## Co5Ga8 (Pm-3m)
r²SCAN results
ρ: 7.90 g/cm3
formation energy with respect to competing phases: 67 meV/atom
cohesive energy of the solid: 3.70 eV/atom
DOS at the Fermi level: 0.47 per eV per atom

## Ru2VO4F2 (Pc)
r2SCAN+U results
ρ: 6.00 g/cm3

## orthorhombic iridium sesquioxide (Imma, No. 74)
r²SCAN results
ρ: 12.84 g/cm3
formation energy with respect to competing phases: 391 meV/atom
cohesive energy of the solid: 5.02 eV/atom
DOS at the Fermi level: 0.46 per eV per atom

## tetragonal LaMn3AlN4 (I41/a, No. 88)
r²SCAN results
ρ: 5.85 g/cm3
formation energy with respect to competing phases: 47 meV/atom
cohesive energy of the solid: 5.03 eV/atom

## monoclinic Sc3Se5 (C2/m, No. 12)
r2SCAN+rVV10 results
ρ: 4.59 g/cm3
formation energy with respect to competing phases: 39 meV/atom
cohesive energy of the solid: 5.08 eV/atom

## Li2Sn3S4 (R-3m)
r2SCAN+rVV10 results
ρ: 4.23 g/cm3
formation energy with respect to competing phases: 160 meV/atom
cohesive energy of the solid: 3.57 eV/atom
DOS at the Fermi level: 0.04 per eV per atom

## Mn2Ni3Ga (P-3m1)
r²SCAN results
ρ: 8.09 g/cm3
formation energy with respect to competing phases: 21 meV/atom
cohesive energy of the solid: 4.21 eV/atom
DOS at the Fermi level: 0.74 per eV per atom

## GaTi3O6 (Pmma)
r2SCAN+U results
ρ: 4.51 g/cm3
formation energy with respect to competing phases: 37 meV/atom
DOS at the Fermi level: 0.18 per eV per atom

## tetragonal Cu2GeSb2S6 (P-42c, No. 112)
optB86b-vdW results
ρ: 4.04 g/cm3
formation energy with respect to competing phases: 52 meV/atom

## cubic HfMn3N (Pm-3m, No. 221)
r²SCAN results
ρ: 9.00 g/cm3
formation energy with respect to competing phases: 444 meV/atom
cohesive energy of the solid: 4.49 eV/atom
DOS at the Fermi level: 0.31 per eV per atom

## rhombohedral Mg2FeReO6 (R3, No. 146)
r2SCAN+U results
ρ: 6.18 g/cm3
formation energy with respect to competing phases: 54 meV/atom
DOS at the Fermi level: 0.29 per eV per atom

## orthorhombic Ba3Ni2O5 (P2221, No. 17)
r2SCAN+U results
ρ: 5.74 g/cm3
formation energy with respect to competing phases: 120 meV/atom

## tetragonal ZnNbN (P4mm, No. 99)
r²SCAN results
ρ: 7.27 g/cm3
formation energy with respect to competing phases: 311 meV/atom
cohesive energy of the solid: 4.81 eV/atom
DOS at the Fermi level: 0.05 per eV per atom

## orthorhombic NaSrCaF5 (P212121, No. 19)
r²SCAN results
ρ: 3.64 g/cm3
cohesive energy of the solid: 5.04 eV/atom

## monoclinic PNO4 (P21, No. 4)
r2SCAN+rVV10 results
ρ: 2.30 g/cm3
cohesive energy of the solid: 4.55 eV/atom

## hexagonal strontium digallide (P6/mmm, No. 191)
r²SCAN results
ρ: 4.90 g/cm3
formation energy with respect to competing phases: -55 meV/atom
cohesive energy of the solid: 3.09 eV/atom
DOS at the Fermi level: 0.38 per eV per atom

## cubic LiCdBi (F-43m, No. 216)
r2SCAN+rVV10 results
ρ: 6.89 g/cm3
formation energy with respect to competing phases: -38 meV/atom
cohesive energy of the solid: 2.15 eV/atom
DOS at the Fermi level: 0.00 per eV per atom

## orthorhombic LaVF7 (P212121, No. 19)
r2SCAN+U+rVV10 results
ρ: 3.97 g/cm3
formation energy with respect to competing phases: 13 meV/atom

## NiRuCl6 (R-3)
r2SCAN+U+rVV10 results
ρ: 3.84 g/cm3
formation energy with respect to competing phases: 77 meV/atom

## orthorhombic GaSnSbSe5 (Pnma, No. 62)
r2SCAN+rVV10 results
ρ: 5.24 g/cm3
formation energy with respect to competing phases: 89 meV/atom
cohesive energy of the solid: 3.23 eV/atom

## rutile-like manganese(II) dicyanamide
r²SCAN results
ρ: 1.82 g/cm3
formation energy with respect to competing phases: 301 meV/atom
cohesive energy of the solid: 5.49 eV/atom

## tetragonal NdMn2Si2 (I4/mmm, No. 139)
r²SCAN results
ρ: 5.80 g/cm3
formation energy with respect to competing phases: -82 meV/atom
DOS at the Fermi level: 0.63 per eV per atom

## Pb2F3 (P63/mmc)
r2SCAN+rVV10 results
ρ: 7.99 g/cm3
formation energy with respect to competing phases: 335 meV/atom
cohesive energy of the solid: 3.77 eV/atom
DOS at the Fermi level: 0.27 per eV per atom

## tetragonal BaMn3NiAs3 (P4/nmm, No. 129)
r²SCAN results
ρ: 6.01 g/cm3
formation energy with respect to competing phases: 71 meV/atom
cohesive energy of the solid: 3.83 eV/atom
DOS at the Fermi level: 0.31 per eV per atom

## orthorhombic LiBiS2 (Pnma, No. 62)
r2SCAN+rVV10 results
ρ: 5.37 g/cm3
cohesive energy of the solid: 3.39 eV/atom

## Mo3PN4 (P3m1)
r2SCAN+rVV10 results
ρ: 7.44 g/cm3
formation energy with respect to competing phases: 28 meV/atom
cohesive energy of the solid: 5.70 eV/atom
DOS at the Fermi level: 0.24 per eV per atom

## triclinic Ru2VO7 (P-1, No. 2)
r2SCAN+rVV10 results
ρ: 5.85 g/cm3
formation energy with respect to competing phases: 37 meV/atom
cohesive energy of the solid: 5.41 eV/atom
DOS at the Fermi level: 0.17 per eV per atom

## monoclinic Sr3Ni8B8 (C2/m, No. 12)
r²SCAN results
ρ: 5.30 g/cm3
formation energy with respect to competing phases: 56 meV/atom
cohesive energy of the solid: 5.19 eV/atom
DOS at the Fermi level: 0.28 per eV per atom

## cubic dimolybdenum nitride (Fd-3m, No. 227)
r²SCAN results
ρ: 9.52 g/cm3
formation energy with respect to competing phases: 83 meV/atom
cohesive energy of the solid: 5.63 eV/atom
DOS at the Fermi level: 0.57 per eV per atom
experiment: Mo2N (fcc, Fm-3m): density 9.46 g/cm³

## AgAsSe3 (P21/c)
r2SCAN+rVV10 results
ρ: 5.80 g/cm3
formation energy with respect to competing phases: 20 meV/atom
cohesive energy of the solid: 2.96 eV/atom

## monoclinic C2S (C2/m, No. 12)
r²SCAN results
ρ: 3.05 g/cm3
cohesive energy of the solid: 5.95 eV/atom
experiment: Ca2SiO4 (β, P21/c): density 3.27 g/cm³ (298 K)

## ScIn3O6 (P6/mmm)
r²SCAN results
ρ: 6.30 g/cm3
formation energy with respect to competing phases: 209 meV/atom
cohesive energy of the solid: 4.97 eV/atom